| Formula | Case | Method | Remark | Result |
|---|---|---|---|---|
| clean (001) face of TiSi<sub>2</sub> in the C54 structure | surface Ti atom (bonded to 7 Si, and to O of the adsorbate; level with the adsorbate-free surface's top heavy atom) beside reacted O3 (split into 3 × O (on Si and Ti)), adsorbate coverage of 0.64 per nm² | PBEsol ΔSCF on r²SCAN+rVV10 geometries | its lab check passed, but had no case like this; the thin slab distorts; the surface is metastable, as it has a lower form; other products may be lower | Ti 2p3/2 core-level shift with respect to the substrate line 0.85 eV |
| bare, unpassivated (110) RuAl | Ti atom (bonded to 4 O, and to Ru of the surface) of intact adsorbed Ti(OMe)4, adsorbate coverage of 1.00 per nm² | RPBE ΔSCF on r²SCAN+rVV10 geometries | not checked against measurements; less sure for a transition metal in a compound | core-level Ti 2p3/2 binding-energy shift (relative to Ti bonded to 4 O in gaseous Ti(OMe)4, after adding the adsorbate-free surface's work function) -2.67 eV |